At the RPBE on r2SCAN geometries level, dissolved Ti in WC (space group P$\bar{6}$m2) (chemical potentials bounded by the elemental phases or spontaneous vacancy formation, competing compounds not considered) (remark: not checked against measurements) shows an activation energy for interstitial diffusion at equilibrium under W-rich conditions, referenced to the most stable site of 10.90 eV and an activation energy for interstitial diffusion at equilibrium under C-rich conditions, referenced to the most stable site of 11.30 eV. At the PBEsol on r2SCAN geometries level, dissolved Na in IrO2 (space group P42/mnm) (rich limits set by the pure elements or spontaneous vacancies, ignoring other compounds) (remark: not checked against measurements) shows an activation energy for interstitial diffusion at equilibrium under Ir-rich conditions, referenced to the most stable site of 1.93 eV and an activation energy for interstitial diffusion at equilibrium under O-rich conditions, referenced to the most stable site of 4.59 eV. At the r2SCAN level, dissolved Ge in ZrN (space group Fm-3m) (rich limits set by the pure elements or spontaneous vacancies, ignoring other compounds) (remark: not checked against measurements) shows an activation energy for interstitial diffusion at equilibrium under Zr-rich conditions, referenced to the most stable site of 8.68 eV and an activation energy for interstitial diffusion at equilibrium under N-rich conditions, referenced to the most stable site of 8.15 eV. According to optB86b-vdW on r2SCAN geometries, dissolved V in TiN (space group Fm-3m) (rich limits set by the pure elements or spontaneous vacancies, ignoring other compounds) (remark: not checked against measurements) has an activation energy for interstitial diffusion at equilibrium under Ti-rich conditions, referenced to the most stable site of 7.55 eV and an activation energy for interstitial diffusion at equilibrium under N-rich conditions, referenced to the most stable site of 10.06 eV.